{"compound": "Ta2Ti2CN3", "space_group": "Pm", "method": "PBEsol", "lowest optical phonon frequency at Γ (imaginary shown as negative) [cm^-1]": 144.5}
{"compound": "SnKH", "space_group": "#40", "system": "(001) in-plane biaxial strain of -1%", "method": "PET-OMAD-S (machine-learned potential)", "remark": "without LO-TO splitting", "highest optical phonon frequency at Γ [cm^-1]": 1447}
{"compound": "PtSrP₂", "space_group": "#10", "method": "HSE06", "Debye characteristic temperature from elastic data [K]": 300.4}
{"compound": "Pt₃NbTa", "space_group": "#63", "method": "r2SCAN", "remark": "doubtful", "density of states within about 0.2 eV of the Fermi energy [states/eV per atom]": 0.570}
{"compound": "cadmium cyanamide (CdCN₂)", "space_group": "#119", "method": "LDA", "static k value": 7}
{"compound": "germanium monoxide (GeO)", "space_group": "#31", "method": "LDA", "calculated E_gap [eV]": 0.9}
{"compound": "ordered SrNiSi₂.₅Ge₀.₅", "space_group": "#38", "method": "r2SCAN", "volume [Å3/atom]": 17}
{"compound": "ZnCdTe2", "space_group": "Pmn21", "method": "HSE06", "calculated E_gap [eV]": 1.9}
{"compound": "NaRbSe", "space_group": "#129", "method": "r2SCAN", "formation energy from the elements [eV atom⁻¹]": -1.3}
{"compound": "FeLiSeS", "space_group": "#24", "method": "PBEsol", "remark": "not the ground state; doubtful", "bulk modulus K [GPa]": 47}
{"compound": "MgBaF₂", "space_group": "#166", "method": "LDA", "formation energy from the elements [eV atom⁻¹]": -2.8}
{"compound": "ZnPb₂SSe₂", "space_group": "#156", "method": "HSE06", "calculated smallest direct gap [eV]": 1.759}
{"compound": "Li2InBS4", "space_group": "I-4", "method": "WC", "remark": "doubtful", "harmonic mean of the directional hole effective masses [m₀]": 1.145}
{"compound": "Sc₂CSb", "space_group": "#194", "system": "at the lattice parameters of Ti₂CSb", "method": "HSE06", "density of states within about 0.2 eV of the Fermi energy [states/eV per atom]": 0.194}
{"compound": "Pd₇Sb", "space_group": "#225", "method": "PBEsol", "remark": "without LO-TO splitting", "highest optical phonon frequency at Γ [cm^-1]": 227}
{"compound": "WSr₂O₅", "space_group": "#15", "system": "(001) in-plane biaxial strain of +1.2%", "method": "r2SCAN", "highest zone-center phonon frequency of the computed cell [cm^-1]": 894.6, "E_strain [meV/atom]": 2.045, "mean in-plane stress (negative in compression) [GPa]": 1.794}